| compound | symmetry | functional | average interband ε₂ between 800 and 2500 nm |
|---|---|---|---|
| LiLaSn2 | Cmcm, No. 63 | r²SCAN | 29 |
| Ti4Al2CN | P-3m1, No. 164 | r²SCAN | 27 |
| DyRhGe2 | Immm | r²SCAN | 27 |
| TiPd8Ge2 | C2/m, No. 12 | r²SCAN | 44 |
| Sc4In | I4/m, No. 87 | r²SCAN | 34 |
| Pd2Pt3Al2 | C2/m | r²SCAN | 38 |
| Sr2GaSn2 | C2/m, No. 12 | r²SCAN | 22 |
| BaCu4Al8 | I4/mmm, No. 139 | r²SCAN | 51 |
| LiSmSn2 | Cmcm | r²SCAN | 32 |
| Ba8IrPt3 | R-3m, No. 166 | r2SCAN+rVV10 | 17 |
| Sc3Au4In | P4/mmm, No. 123 | r²SCAN | 33 |
| Nb2Fe3Ga | P63/mmc, No. 194 | r²SCAN | 55 |
| Sr2CuAu3As4 | P-4m2, No. 115 | r²SCAN | 16 |
| LaAgZnAl | F-43m, No. 216 | r²SCAN | 20 |
| NiRuGe4 | I4/mcm, No. 140 | r²SCAN | 31 |
| TiTa3Nb4 | P4/mmm, No. 123 | r²SCAN | 24 |
| SrZnBi2 | Pnma | r2SCAN+rVV10 | 33 |
| MnRuIr2 | I4/mmm, No. 139 | r²SCAN | 66 |
| L10 MnGa | P4/mmm, No. 123 | r²SCAN | 36 |
| SrCaGa4 | Imm2 | r²SCAN | 26 |
| Hf2Rh3In | P-3m1, No. 164 | r²SCAN | 24 |
| Y3Ir2Si3 | Cmcm, No. 63 | r²SCAN | 22 |
| Ba2ZnSn2 | C2/m, No. 12 | r²SCAN | 15 |
| LaZrSb2 | R-3m, No. 166 | r2SCAN+rVV10 | 11 |
| LaRu2IrB2 | Cmmm | r²SCAN | 28 |
| Lu5Au2Te2 | Cmce, No. 64 | r2SCAN+rVV10 | 22 |
| La3Cu2Au | P-3m1, No. 164 | r²SCAN | 23 |
| Sc4IrAu3 | P4/mmm | r²SCAN | 16 |
| NdRh2B2C | I4/mmm, No. 139 | r²SCAN | 22 |
| Y2Ni3CuSn4 | P-4m2, No. 115 | r²SCAN | 23 |
| Pd2In | Pnma, No. 62 | r²SCAN | 35 |
| CaGaAl | P63mc, No. 186 | r²SCAN | 8.2 |